First-principles data

r²SCAN on HSE06 geometries gives the As_Si–C_O pair in alpha-quartz SiO₂ (charge 0, spin 1/2, about C1 symmetry, nucleus: O with 2 Si at 1.60 to 1.61 Å, 2.87 Å from the atom with the most spin) a ¹⁷O CQ of -4.53 MHz and a Voronoi spin population of the atom of 0.021 electrons.